Simulation summary

| Crystal | Symmetry | Case | Method | Remark | Substitution energy [eV] |
|---|---|---|---|---|---|
| ordered Cd0.75Zn0.25Se | P-43m | substitutional Sb impurity at the Se site, 1 of 16 replaced | PET-OMat-S (machine-learned potential) | - | 1.99 |
| wurtzite boron monoarsenide | - | substitutional Sn impurity at the As site, -2% (0001) epitaxial strain, dopant fraction 1/18 | PBE | - | 2.25 |
| beta-carborundum | - | substitutional Bi impurity at the Si site, 1 of 16 replaced | PBEsol | doubtful | 5.53 |
| MgScAlO4 | R3m | substitutional Pb impurity at the Al site, 1 of 4 replaced | PET-OMat-S (machine-learned potential) | - | 7.23 |
| TaMoS2Se2 | P-6m2 | substitutional As impurity at the S site, 1 of 8 replaced | r2SCAN+D3(BJ) | - | 2.44 |
| ordered YSc0.5Al0.5N2 | R-3m | substitutional C impurity at the N site (next to 3 Al and 3 Y), 1 of 16 replaced | LDA | - | 4.23 |
| ordered Sn0.25Si0.75C | P-43m | substitutional P impurity at the Sn site, 1 of 4 replaced | revPBE | - | -1.17 |
| r-TiAl2 | - | substitutional Si impurity at the Al site (next to 6 Al and 6 Ti), 1 of 16 replaced | PBEsol | doubtful: it includes the strain energy of another functional's geometry | -0.14 |